Formula, Space group, System, Functional, Remark, Principal ⁶⁹Ga hyperfine value (smallest in size) [MHz], Principal ⁶⁹Ga hyperfine value (middle in size) [MHz], Principal ⁶⁹Ga hyperfine value (largest in size) [MHz]
wurtzite GaN, P63mc, "Ca on Ga's site next to Mn on Ga's site, charge +1, spin 1, about Cs symmetry, nucleus: Ga with 4 N at 1.88 to 2.08 Å, 3.31 Å from the atom with the most spin, mean of 2 alike", HSE06, the isotropic part lacks core polarization, 22.0, 22.3, 26.2